{"formula": "(0001) CuSiYb surface", "sg": "P6₃/mmc", "case": "CuSi termination above Yb", "xc": "r2SCAN", "work function Φ [eV]": 4.89}
{"formula": "OPYZn", "sg": "R3̄m", "case": "O vacancy (V_O)", "xc": "DD-RSH-CAM", "remark": "further charges may be stable", "double donor level (2+/+) above Ev [eV]": 0.49, "double donor level (2+/+) below Ec [eV]": 1.79, "donor level (+/0) above Ev [eV]": 1.09, "donor level (+/0) below Ec [eV]": 1.19}
{"formula": "Mg₃O₈V₂", "sg": "Cmce", "case": "Mg and V on each other's sites, charge: 0", "xc": "r2SCAN", "site-exchange energy for two neighboring atoms [eV]": 4.84}
{"formula": "(010) olivine-type LiO₄ScSi surface", "case": "a half layer of Li termination above O, from the bulk band edges", "xc": "r2SCAN", "E_vac − E_CBM [eV]": 1.93}
{"formula": "(201̄) monoclinic AsSi surface", "case": "As termination above 2 As, from the bulk band edges", "xc": "HSE06", "E_vac − E_CBM [eV]": 3.68}
{"formula": "K2NiF4-type Ca₂O₄Si", "case": "self-trapped electron", "xc": "r2SCAN", "remark": "no self-trapped carrier was found", "polaron binding energy [eV]": 0.00}
{"formula": "Fe₁₂Hf₂P₇", "sg": "P6̄", "xc": "r2SCAN", "DOS at the Fermi level (SOC included) [per eV per atom]": 0.26, "cohesive energy per atom with spin-orbit coupling (SOC) [eV atom⁻¹]": 4.86}
{"formula": "(110) BO₃Y surface", "sg": "Cmcm", "case": "O termination above B and Y₂BO₅, from the bulk band edges", "xc": "HSE06", "E_vac − E_CBM [eV]": 0.13}
{"formula": "As₄HgMgSn₂", "sg": "I4̄", "case": "Sn vacancy (V_Sn), Wyck. 2d, x/a = 0, y/b = 0.5, z/c = 0.75", "xc": "r²SCAN+rVV10 with HSE06 band edges", "zero-phonon line for electron capture in charge state +2 [eV]": 0.26, "relaxation energy for electron capture in charge state +2 [eV]": 0.50, "average phonon energy for electron capture in charge state +2 [meV]": 13, "lower bound on the HR factor for electron capture at charge +2": 39.6, "classical barrier for nonradiative electron capture in the +2 charge state [eV]": 0.03}
{"formula": "(101) tetragonal Heusler MnRh₂Sb surface", "case": "a half layer of Mn termination above Rh", "xc": "r2SCAN", "work function Φ [eV]": 3.80}
{"formula": "SrCo2As2", "sg": "I4/mmm", "xc": "r2SCAN", "average volume per atom [Å³/atom]": 18.2}
{"formula": "InGaS3", "sg": "Cmc21", "case": "Ga vacancy", "xc": "r²SCAN+rVV10 with HSE06 band edges", "remark": "further charges may be stable", "emission bandwidth at 300 K for electron capture by a center of charge 0 [eV]": 0.37}
{"formula": "MgCdTe2", "sg": "Pmc21", "case": "interstitial Te", "xc": "r²SCAN+rVV10 with HSE06 band edges", "remark": "further charges may be stable", "zero-phonon line for electron capture in charge state +1 [eV]": 1.93, "relaxation energy for electron capture in charge state +1 [eV]": 0.26, "average phonon energy for electron capture in charge state +1 [meV]": 19, "lower bound on the HR factor for electron capture at charge +1": 14.0, "classical barrier for nonradiative electron capture in the +1 charge state [eV]": 2.65, "luminescence peak if a centre of charge +1 captures an electron radiatively [eV]": 1.67}
{"formula": "beta-Ga₂O₃", "sg": "C2/m", "case": "Be incorporated on the Ga sublattice complexed with N incorporated on the O sublattice (Be_Ga–N_O)", "xc": "HSE06", "association energy (positive means attraction) for (Be_Ga-N_O)⁻ formed from Be_Ga⁻ + N_O⁰ [eV]": -0.10, "association energy (positive means attraction) for (Be_Ga-N_O)²⁻ formed from Be_Ga⁻ + N_O⁻ [eV]": -0.95}
{"formula": "Cd₂HgSeTe₂", "sg": "Cmc2₁", "case": "Te vacancy (V_Te), at the defect's most favorable μ limit", "xc": "r²SCAN+rVV10 with HSE06 band edges", "remark": "further charges may be stable", "formation energy (EF = Eg/2) [eV]": 1.56}
{"formula": "Sc4In2O9", "sg": "P-3c1", "xc": "r2SCAN", "hull distance [meV per atom]": 45, "atomisation energy per atom [eV atom⁻¹]": 6.24, "density [g/cm^3]": 5.08}